Formula & Space group & Theory & Compression modulus [GPa] & experiment \\
\hline
orthorhombic Ni2O5S7Ta4 & Amm2 & MACE-MPA-0 (machine-learned potential) & 44 & - \\
MgSc2GeO6 & R-3 & GGA-PBEsol & 143 & - \\
orthorhombic La2NO3Pt2 & Fmmm & GGA-PBEsol & 161 & - \\
monoclinic BiBrCaS2 & C2/m & rev-vdW-DF2 & 35 & - \\
tetragonal BaAg2GaGe (barium silver gallium germanide) & I4mm & GGA-PBEsol & 65 & - \\
CdTiN2 & R-3m & GGA-PBEsol & 206 & - \\
tetragonal BiCu2LaO2Se2 & P4mm & AM05 & 82 & - \\
Nb & - & GGA-PBEsol & 181 & bulk modulus = 170.2 GPa (bcc) \\
CaMg2Ga2 & I4/mmm & GGA-PBEsol & 46 & - \\
Al3Bi2SbO6 & C2/m & r²SCAN & 152 & - \\
monoclinic CdHg2S3 (cadmium mercury sulfide) & Cc & GGA-PBEsol & 61 & - \\
tetragonal Ba-Cd-Ga-Al compound BaCdGa2Al & I-4m2 & GGA-PBEsol & 55 & - \\